tetragonal LaSrTe2 (#129) | PBE | theoretical density: 5.61 g/cm3 | signed distance to the hull of all other phases (positive above): 20 meV/atom | E_coh per atom: 4.32 eV atom⁻¹ | total density of states (TDOS) at EF: 0.37 per eV per atom
H3BO3 (R-3) | r2SCAN+rVV10 | theoretical density: 1.65 g/cm3 | signed distance to the hull of all other phases (positive above): 7 meV/atom | E_coh per atom: 4.75 eV atom⁻¹; vs expt.: H3BO3 (sassolite, triclinic, P-1): density 1.48 g/cm³; H3BO3 (P-1): cohesive energy 3057.5 kJ/mol (298 K, standard enthalpy of atomisation)